First-principles data

With PBEsol, we obtain for Ta2TiN3 (tantalum titanium nitride) (Cm, No. 8) a resistivity at 300 K of 25.9 μΩ cm.

Calculations on LaYCuGe (lanthanum yttrium copper germanide) (Amm2, No. 38) with PBEsol yield a resistivity at 300 K of 99.6 μΩ cm.

With PBEsol, we obtain for La4Ag2O (lanthanum silver oxide) (I4/mmm, No. 139) (remark: doubtful) a resistivity at 300 K of 69.8 μΩ cm.

With PBEsol, we obtain for HfCdZn (P4/nmm) (on the lattice of HfAgZn) a resistivity at 300 K of 43.4 μΩ cm.

With PBEsol, we obtain for IrAlCu2 intermetallic (P4mm, No. 99) a resistivity at 300 K of 9.0 μΩ cm.

Calculations on Mo2Nb2CN3 (Pmm2, No. 25) (in the unit cell of Ta2Nb2CN3) with r2SCAN yield a resistivity at 300 K of 21.3 μΩ cm.

Calculations on SrMgHfPt2 intermetallic (I-4m2, No. 119) with r2SCAN yield a resistivity at 300 K of 31.0 μΩ cm.

With r2SCAN, we obtain for MgScHf intermetallic (P4/nmm, No. 129) a resistivity at 300 K of 39.5 μΩ cm.

With PBEsol, we obtain for HfTaAl4 (F-43m) (on the lattice of HfZrAl4) a resistivity at 300 K of 28.0 μΩ cm.

Calculations on CaRuNiGa2 intermetallic (I-4m2, No. 119) with r2SCAN yield a resistivity at 300 K of 44.1 μΩ cm.

With r2SCAN, we obtain for NiCo2SiGe (P-6m2) (at 12 GPa) a resistivity at 300 K of 14.5 μΩ cm.

With PBEsol, we obtain for Y2Ir2Ag (Immm) a resistivity at 300 K of 28.3 μΩ cm.

Calculations on Sr2CuIn3 intermetallic (Cm, No. 8) (in the unit cell of Sr2AuIn3) with r2SCAN yield a resistivity at 300 K of 59.4 μΩ cm.

With r2SCAN, we obtain for ZrTiSi2 (Amm2) a resistivity at 300 K of 16.1 μΩ cm.

Calculations on YScPd2 intermetallic (Fm-3m, No. 225) with PBEsol yield a resistivity at 300 K of 13.6 μΩ cm.

Calculations on MoRh5 intermetallic (P-62m, No. 189) (in the unit cell of MoPd5) with r2SCAN yield a resistivity at 300 K of 23.5 μΩ cm.

With r2SCAN, we obtain for Ti2CAs (P63/mmc, No. 194) a resistivity at 300 K of 42.0 μΩ cm.

Calculations on BaSrPt2As2 (barium strontium platinum arsenide) (P-3m1, No. 164) with PBEsol yield a resistivity at 300 K of 66.5 μΩ cm.

Calculations on TiW5Sb2 (titanium tungsten antimonide) (P-4m2, No. 115) with r2SCAN yield a resistivity at 300 K of 24.4 μΩ cm.

With r2SCAN, we obtain for V3C2Si (P63/mmc) (on the lattice of Ti3C2Si) (remark: doubtful) a resistivity at 300 K of 78.0 μΩ cm.

Calculations on ScHfN2 (P4/mmm) with PBEsol yield a resistivity at 300 K of 9.1 μΩ cm.

With r2SCAN, we obtain for Hf3Cu intermetallic (P4/mmm, No. 123) (in the unit cell of Hf3Pd) a resistivity at 300 K of 60.8 μΩ cm.

With r2SCAN, we obtain for La2ScZrP4 (P2/m) (on the lattice of Y2ScZrP4) a resistivity at 300 K of 15.6 μΩ cm.

Calculations on Sc3Ag2Al intermetallic (P-3m1, No. 164) with r2SCAN yield a resistivity at 300 K of 44.7 μΩ cm.